DFT results

When the initial uptake of (benzene)(1,3-cyclohexadiene)ruthenium after the inhibitor bis(dimethylamino)dimethylsilane (100 Pa; a layer with a one-molecule gap in each cell wherever it stays) on bare TiN(100) versus amorphous SiO2 with 4.1 OH per nm² (precursor at 10 Pa) is calculated with transition-state theory on optB88-vdW//r2SCAN+rVV10 (no better than guessing on published processes) (remark: r2SCAN+rVV10 missed its lab check on sticking probabilities; first steps on ideal surfaces, not a film's selectivity; one patch of a glass that a learned potential made; the limits are for a further step that takes 1 s or no time; the slab has a lower form; this approach missed its lab check on selectivity; uptake on SiO2 is rough; uptake on TiN(100) is rough), the lower limit of lg(r_TiN(100)/r_SiO2) at 350 °C is 12.6 and the upper end of the estimated range of log10 of the TiN(100)-to-SiO2 uptake rate ratio at 350 °C is 15.4.